Simulation summary

formula; case; method; remark; thin-film resistivity at 295 K (5 nm thick) [μΩ cm]; thin-film resistivity at 295 K (10 nm thick) [μΩ cm]; thin-film resistivity at 295 K (20 nm thick) [μΩ cm]
CrB-type vanadium monoboride; single-crystalline, (011) top surface, in-plane current with I ⟂ [100], specularity parameter p = 0 at all surfaces; r2SCAN + a Boltzmann size-effect model; "not checked against measurements; its bulk resistivity comes from a calculation that missed its lab check"; 19.8; 14.5; 11.5